Computed values

Crystal, Space group, System, Method, Computed energy gap [eV]
Cu₇Ag₂, "P-31m, No. 162", +4.5% shear strain between [0001] and [1-100], r²SCAN-L, 0.00